Computed values

Compound; System; Method; Remark; Result
Si–Si bond cleavage in the silicon cluster model SiH3-SiH3 by HF in water; no further explicit waters, etchant at 1 mol/L, direct path with no adduct; ωB97M-V/SMD//B3LYP-D4; this method missed its lab check; "G(reactant complex) − G(separated reactants) at 25 °C 17.0 kJ/mol; ΔGTS (relative to separated reactants, Si-F formation, Si-Si cleavage, H transfer, T = 25 °C) 186.9 kJ/mol; Gibbs free energy of the product complex relative to the separated reactants at 25 °C -93.1 kJ/mol"
oxidation of the Si-Si bond in the SiH3-SiH3 cluster (a model for silicon) by H2O2 in aqueous medium; 2 further explicit waters, etchant at 1 mol/L, multistep oxidation; DLPNO-CCSD(T)/CBS//B3LYP-D4 plus ωB97M-V/SMD solvation; this method missed its lab check; "G(reactant complex) − G(separated reactants) at 25 °C 30.0 kJ/mol; free energy of the Si–O bond-forming transition state TS1 relative to the isolated reactants at 25 °C 127.6 kJ/mol; ΔG (separated reactants → intermediate, bond uncleaved, T = 25 °C) 122.6 kJ/mol; ΔG(isolated reactants → TS2) at 25 °C (Si-O forms while Si-Si and O-O break in TS2) 123.2 kJ/mol; Gibbs free energy of the product complex relative to the separated reactants at 25 °C -487.2 kJ/mol"
Si-C bond rupture in the Si(OH)3-C2H5 model cluster by acid hydrolysis with H3O⁺(aq), representing a pristine or plasma-processed low-k film; 3 further explicit waters, etchant at 1 mol/L, dissociative path; ωB97M-V/SMD//B3LYP-D4; "this method missed its lab check; probably too high, as the hydronium must stay beside the bond"; "G(reactant complex) − G(separated reactants) at 25 °C 28.8 kJ/mol; Gibbs energy of the first transition state relative to the separated reactants (Si-C breaks and H transfer, 25 °C) 171.1 kJ/mol; Gibbs free energy of the intermediate (bond cleaved, nothing in its place) relative to the separated reactants at 25 °C 127.8 kJ/mol; Gibbs free energy of the product complex relative to the separated reactants at 25 °C -58.3 kJ/mol"
the aqueous cleavage of the Si-N bond of Si(OSiH3)(NH2)2-NHSiH3 (a cluster model of silicon oxynitride) by two HF; 3 further explicit waters, etchant at 1 mol/L, its parts already together, associative path; ωB97M-V/C-PCM//B3LYP-D4; this method missed its lab check; "G(reactant complex) − G(separated reactants) at 25 °C 4.3 kJ/mol; free energy of the Si–F bond-forming transition state TS1 relative to the isolated reactants at 25 °C 12.1 kJ/mol; ΔG(INT1, adduct) at 25 °C relative to separated reactants -37.2 kJ/mol; free energy of the second transition state (2 hydrogen transfers) with respect to the isolated reactants at 25 °C -30.5 kJ/mol; ΔG of the second intermediate vs. separated reactants (adduct, 25 °C) -57.3 kJ/mol; relative Gibbs energy of the third transition state (Si-O bond formation, 25 °C, separated reactants = 0) -30.7 kJ/mol"
Ge-Ge bond cleavage by F⁻ in the germanium cluster model Ge(OH)F2-GeH3 in water; 3 further explicit waters, etchant at 1 mol/L, associative path; LC-ωPBE-D3(BJ)/SMD//B3LYP-D4; this method missed its lab check; "G(reactant complex) − G(separated reactants) at 25 °C 34.4 kJ/mol; Gibbs energy of the first transition state relative to the separated reactants (Ge-F forms and Ge-O forms, 25 °C) 94.6 kJ/mol; ΔG(INT1, adduct) at 25 °C relative to separated reactants 44.2 kJ/mol; relative Gibbs energy of TS2 (Ge-Ge cleavage, 25 °C, separated reactants = 0) 161.1 kJ/mol; free energy of intermediate 2, with the bond cleaved and a new group on the centre, relative to the isolated reactants at 25 °C 139.5 kJ/mol; free energy of the third transition state (2 hydrogen transfers) relative to the isolated reactants at 25 °C 137.6 kJ/mol"
Si(OSiH3)2(OH)–CH3 + NH2O⁻(aq) (Si–C cleavage, low-k SiCOH cluster model); 3 further explicit waters, etchant at 1 mol/L, associative path; r2SCAN-D4/SMD//B3LYP-D4; this method missed its lab check; "G(reactant complex) − G(separated reactants) at 25 °C -19.1 kJ/mol; Gibbs energy of the first transition state relative to the separated reactants (2 Si-O bonds form and H transfer, 25 °C) 106.3 kJ/mol; Gibbs free energy change for forming the intermediate adduct from the separated reactants at 25 °C 65.6 kJ/mol; ΔG of TS2 vs. separated reactants (Si–C cleavage + H transfer, 25 °C) 118.2 kJ/mol; Gibbs free energy of the product complex relative to the separated reactants at 25 °C -94.5 kJ/mol"
Ge-N scission by HF2⁻ at an oxidized Ge nitride surface (aqueous, cluster model GeF3-NH2); 3 further explicit waters, etchant at 1 mol/L, associative path; ωB97M-V/SMD//B3LYP-D4; this method missed its lab check; "G(reactant complex) − G(separated reactants) at 25 °C 25.4 kJ/mol; ΔG(INT1, adduct) at 25 °C relative to separated reactants -12.1 kJ/mol; free energy of the second transition state (2 hydrogen transfers) with respect to the isolated reactants at 25 °C -9.2 kJ/mol; ΔG of the second intermediate vs. separated reactants (adduct, 25 °C) -20.6 kJ/mol; free energy of the third transition state (3 hydrogen transfers) relative to the isolated reactants at 25 °C -16.7 kJ/mol; Gibbs free energy of the third intermediate (adduct) relative to the separated reactants at 25 °C -47.9 kJ/mol"
the aqueous cleavage of the Si-Si bond of SiH2F-SiH3 (a cluster model of silicon) by OH⁻ with N(CH3)4⁺; 3 further explicit waters, etchant at 1 mol/L, its parts already together, associative path; ωB97M-V/SMD//B3LYP-D4; this method missed its lab check; "G(reactant complex) − G(separated reactants) at 25 °C 27.4 kJ/mol; Gibbs free energy change for forming the intermediate adduct from the separated reactants at 25 °C -24.7 kJ/mol; ΔG‡ measured from the separated reactants at 25 °C (TS2: Si–Si scission and H transfer) -2.7 kJ/mol; Gibbs free energy of the product complex relative to the separated reactants at 25 °C -129.7 kJ/mol"
aqueous Si-O bond scission in Si(CH3)2(OH)-OSi(OH)3 (low-k OSG cluster model) by 2 HF; 3 further explicit waters, etchant at 1 mol/L, its parts already together, associative path; ωB97M-V/C-PCM//B3LYP-D4; this method missed its lab check; "G(reactant complex) − G(separated reactants) at 25 °C 19.3 kJ/mol; free energy of the Si–F bond-forming transition state TS1 relative to the isolated reactants at 25 °C 68.3 kJ/mol; Gibbs free energy change for forming the intermediate adduct from the separated reactants at 25 °C 38.4 kJ/mol; G(TS2) − ΣG(isolated reactants) for Si–O bond breaking with 2 H transfers at 25 °C 69.7 kJ/mol; Gibbs free energy of the product complex relative to the separated reactants at 25 °C 19.4 kJ/mol"
HF attack on a Si(OH)F2-OSiH3 cluster representing SiO2 with Si–O bond rupture in aqueous medium; 6 further explicit waters, etchant at 1 mol/L, associative path; PBE0-D3(BJ)/SMD//B3LYP-D4; this method missed its lab check; "G(reactant complex) − G(separated reactants) at 25 °C 15.1 kJ/mol; free energy of the Si–F bond-forming transition state TS1 relative to the isolated reactants at 25 °C 33.1 kJ/mol; ΔG(INT1, adduct) at 25 °C relative to separated reactants 4.8 kJ/mol; ΔG of the second intermediate vs. separated reactants (adduct, 25 °C) 32.7 kJ/mol; Gibbs free energy of TS3 (Si-O bond cleavage) relative to the separated reactants at 25 °C 42.7 kJ/mol; Gibbs free energy of the product complex relative to the separated reactants at 25 °C 20.3 kJ/mol"
the aqueous cleavage of the Si-Si bond of Si(SiH3)2F-SiH3 (a cluster model of silicon) by F⁻ with NH4⁺; 3 further explicit waters, etchant at 1 mol/L, its parts already together, associative path; PBE0-D3(BJ)/SMD//B3LYP-D4; this method missed its lab check; "G(reactant complex) − G(separated reactants) at 25 °C 11.8 kJ/mol; free energy of the Si–F bond-forming transition state TS1 relative to the isolated reactants at 25 °C 57.4 kJ/mol; ΔG(INT1, adduct) at 25 °C relative to separated reactants 11.3 kJ/mol; free energy of intermediate 2, with the bond cleaved and a new group on the centre, relative to the isolated reactants at 25 °C 84.9 kJ/mol; G_rel of TS3 (Si–O formation + H transfer, 25 °C, zero at isolated reactants) 88.4 kJ/mol; Gibbs free energy of the product complex relative to the separated reactants at 25 °C -56.5 kJ/mol"
HF attack on a Si(GeH3)3-OH cluster representing SiGe with Si–O bond rupture in aqueous medium; 3 further explicit waters, etchant at 1 mol/L, associative path; PBE0-D3(BJ)/SMD//B3LYP-D4; this method missed its lab check; "G(reactant complex) − G(separated reactants) at 25 °C 14.3 kJ/mol; Gibbs free energy change for forming the intermediate adduct from the separated reactants at 25 °C 60.3 kJ/mol; G(TS2) − ΣG(isolated reactants) for Si–O bond breaking with 2 H transfers at 25 °C 63.6 kJ/mol; Gibbs free energy of the product complex relative to the separated reactants at 25 °C 18.8 kJ/mol"
the aqueous oxidation of the Si-H bond of SiH2(GeH3)-H (a cluster model of SiGe) by ClO⁻; 3 further explicit waters, etchant at 1 mol/L, multistep oxidation; LC-ωPBE-D3(BJ)/SMD//B3LYP-D4; this method missed its lab check; "G(reactant complex) − G(separated reactants) at 25 °C 31.1 kJ/mol; free energy of the Si–O bond-forming transition state TS1 relative to the isolated reactants at 25 °C 52.1 kJ/mol; Gibbs free energy change for forming the intermediate adduct from the separated reactants at 25 °C 47.9 kJ/mol; free energy of the second transition state with respect to the isolated reactants, H–O bond making, Si–H bond breaking and O–Cl bond breaking, 25 °C 119.9 kJ/mol; Gibbs free energy of the product complex relative to the separated reactants at 25 °C -368.3 kJ/mol"
silicon–oxygen bond rupture in a cluster model of P2O5–SiO2 glass, Si(OH)3-OPO(OH)2, on reaction with the H2F3⁻ anion in aqueous media; 3 further explicit waters, etchant at 1 mol/L, associative path; ωB97M-V/C-PCM//B3LYP-D4; this method missed its lab check; "G(reactant complex) − G(separated reactants) at 25 °C -18.5 kJ/mol; Gibbs activation energy ΔG‡ of TS1 measured from the separate reactants (4 H transfers with formation of the Si-F bond, 25 °C) 22.8 kJ/mol; ΔG(INT1, adduct) at 25 °C relative to separated reactants -20.1 kJ/mol; free energy of the second transition state (2 hydrogen transfers) with respect to the isolated reactants at 25 °C 17.9 kJ/mol; ΔG of the second intermediate vs. separated reactants (adduct, 25 °C) -23.4 kJ/mol; ΔG(isolated reactants → TS3) at 25 °C with Si-O bond breaking and H transfer in TS3 -9.1 kJ/mol"
aqueous reaction of water with the CdSe model cluster Cd(OH)(H2O)2-SeH that breaks the Cd–Se bond; 3 further explicit waters, in pure water, hydrolysis; ωB97M-V/SMD//B3LYP-D4; "this method missed its lab check; includes the metal's uptake of water; the metal may hold too few waters"; "G(reactant complex) − G(separated reactants) at 25 °C -5.3 kJ/mol; Gibbs energy of the activated complex for cadmium–selenium bond rupture minus that of the isolated reactants at 25 °C 49.8 kJ/mol; Gibbs free energy of the product complex relative to the separated reactants at 25 °C 40.1 kJ/mol"
reaction of the F⁻ anion with Sc(OH)2(H2O)–OSc(OH)2(H2O) (model compound for Sc2O3) that cleaves the Sc–O linkage in water; 3 further explicit waters, etchant at 1 mol/L, a path on which the metal first binds the new group; ωB97M-V/SMD//B3LYP-D4; "this method missed its lab check; includes the metal's uptake of water; the metal may hold too few waters; forms with a further bridge, which can be much lower, were left out"; "G(reactant complex) − G(separated reactants) at 25 °C -54.7 kJ/mol; free energy of the Sc–F bond-forming transition state TS1 relative to the isolated reactants at 25 °C -32.9 kJ/mol; Gibbs energy of the Sc–O cleavage/H-transfer transition state TS2 at 25 °C relative to the reactants at infinite separation -51.0 kJ/mol; Gibbs free energy of the product complex relative to the separated reactants at 25 °C -58.3 kJ/mol"
the aqueous cleavage of the Si-H bond of SiH2(GeH3)-H (a cluster model of SiGe) by HF with H3O⁺; 3 further explicit waters, etchant at 1 mol/L, its parts already together, direct path with no adduct; PBE0-D3(BJ)/SMD//B3LYP-D4; this method missed its lab check; "G(reactant complex) − G(separated reactants) at 25 °C 27.7 kJ/mol; Gibbs energy of the activated complex minus that of the isolated reactants at 25 °C (Si–F formation and Si–H rupture with 3-fold hydrogen transfer) 94.3 kJ/mol; Gibbs free energy of the product complex relative to the separated reactants at 25 °C -31.2 kJ/mol"
Si-O bond breaking by OH⁻(aq) in SiO2 modeled as a Si(OSiH3)(OH)2-OSiH3 cluster; 4 further explicit waters, etchant at 1 mol/L, associative path; ωB97M-V/SMD//B3LYP-D4; this method missed its lab check; "G(reactant complex) − G(separated reactants) at 25 °C -22.6 kJ/mol; G_rel of the Si–O bond-forming, H-transfer transition state TS1 (25 °C, zero at separated reactants) 41.0 kJ/mol; Gibbs free energy change for forming the intermediate adduct from the separated reactants at 25 °C -2.3 kJ/mol; Gibbs energy at 25 °C of the second transition state, where the silicon–oxygen bond breaks, referenced to infinitely separated reactants 21.9 kJ/mol; Gibbs free energy of the product complex relative to the separated reactants at 25 °C -15.3 kJ/mol"
reaction of the F⁻ anion with Si(OH)2F–GeH3 (model compound for SiGe) that cleaves the Si–Ge linkage in water; 3 further explicit waters, etchant at 1 mol/L, associative path; PBE0-D3(BJ)/SMD//B3LYP-D4; this method missed its lab check; "G(reactant complex) − G(separated reactants) at 25 °C 5.0 kJ/mol; free energy of the Si–F bond-forming transition state TS1 relative to the isolated reactants at 25 °C 28.1 kJ/mol; ΔG(INT1, adduct) at 25 °C relative to separated reactants 8.3 kJ/mol; Gibbs energy at 25 °C of the second transition state, where the silicon–germanium bond breaks, referenced to infinitely separated reactants 36.7 kJ/mol; free energy of intermediate 2, with the bond cleaved and a new group on the centre, relative to the isolated reactants at 25 °C 6.3 kJ/mol; Gibbs energy ΔG of transition state 3 (hydrogen transfer step) with respect to infinitely separated reactants at 25 °C 7.6 kJ/mol"
the aqueous cleavage of the Si-Si bond of SiF3-SiH2CH3 (a cluster model of carbon-doped silicon) by HF; 3 further explicit waters, etchant at 1 mol/L, associative path; LC-ωPBE-D3(BJ)/SMD//B3LYP-D4; this method missed its lab check; "G(reactant complex) − G(separated reactants) at 25 °C 29.0 kJ/mol; G_rel of the Si–F bond-forming, H-transfer transition state TS1 (25 °C, zero at separated reactants) 27.8 kJ/mol; Gibbs free energy change for forming the intermediate adduct from the separated reactants at 25 °C 18.0 kJ/mol; Gibbs free energy change from the separate reactants to transition state 2 (Si–Si bond rupture with 2 H transfers) at 25 °C 129.4 kJ/mol; Gibbs free energy of the product complex relative to the separated reactants at 25 °C -96.7 kJ/mol"
HF-induced Si–Si bond scission in the silicon model cluster Si(SiH3)(OH)2–SiH3 in the aqueous phase; 1 further explicit water, etchant at 1 mol/L, associative path; ωB97M-V/C-PCM//B3LYP-D4; this method missed its lab check; "G(reactant complex) − G(separated reactants) at 25 °C 22.1 kJ/mol; Gibbs activation energy ΔG‡ of TS1 measured from the separate reactants (2 H transfers with formation of the Si-F bond, 25 °C) 79.2 kJ/mol; Gibbs free energy change for forming the intermediate adduct from the separated reactants at 25 °C 56.1 kJ/mol; ΔG‡ measured from the separated reactants at 25 °C (TS2: Si–Si scission and H transfer) 102.6 kJ/mol; Gibbs free energy of the product complex relative to the separated reactants at 25 °C -115.6 kJ/mol"
scission of the Si-O bond of Si(C2H5)(CH3)2-OSiH3 by water with the help of H3PO4 in aqueous medium, with Si(C2H5)(CH3)2-OSiH3 a cluster model of a silylated oxide or low-k film; 3 further explicit waters, etchant at 1 mol/L, direct path with no adduct; LC-ωPBE-D3(BJ)/SMD//B3LYP-D4; this method missed its lab check; "G(reactant complex) − G(separated reactants) at 25 °C 11.0 kJ/mol; Gibbs energy of activation Δ‡G at 25 °C referenced to the separated reactants (Si–O bond making and breaking, 2 hydrogen transfers) 100.1 kJ/mol; Gibbs free energy of the product complex relative to the separated reactants at 25 °C 29.2 kJ/mol"
breaking of the Zr-O bond by aqueous F⁻ in zirconium silicate modeled as the cluster ZrF3-OSi(OH)3; 3 further explicit waters, etchant at 1 mol/L, a path on which the metal first binds the new group; ωB97M-V/SMD//B3LYP-D4; "this method missed its lab check; includes the metal's uptake of water; the metal may hold too few waters; forms with a further bridge, which can be much lower, were left out"; "G(reactant complex) − G(separated reactants) at 25 °C -85.7 kJ/mol; free energy of the Zr–F bond-forming transition state TS1 relative to the isolated reactants at 25 °C -53.4 kJ/mol; free energy of intermediate 1 (bond not yet cleaved, new ligand other than water bound to the metal) at 25 °C with respect to the separated reactants -109.3 kJ/mol; free energy of the second transition state (2 hydrogen transfers) with respect to the isolated reactants at 25 °C -68.2 kJ/mol; relative free energy of the bond-intact second intermediate bearing a new non-aqua ligand on the metal (25 °C, sum of isolated reactants set to zero) -81.2 kJ/mol; Gibbs free energy of the product complex relative to the separated reactants at 25 °C -88.8 kJ/mol"
the aqueous oxidation of the Si-Si bond of Si(OH)3-SiH2SiH3 (a cluster model of silicon) by H2O2; 3 further explicit waters, etchant at 1 mol/L, multistep oxidation; ωB97M-V/C-PCM//B3LYP-D4; this method missed its lab check; "G(reactant complex) − G(separated reactants) at 25 °C 18.8 kJ/mol; G_rel of the Si–O bond-forming, H-transfer transition state TS1 (25 °C, zero at separated reactants) 74.7 kJ/mol; Gibbs free energy change for forming the intermediate adduct from the separated reactants at 25 °C 70.9 kJ/mol; second transition-state free energy at 25 °C for silicon–oxygen bond formation with hydrogen transfer and cleavage of the Si–Si and O–O bonds, referenced to infinitely separated reactants 109.2 kJ/mol; Gibbs free energy of the product complex relative to the separated reactants at 25 °C -528.2 kJ/mol"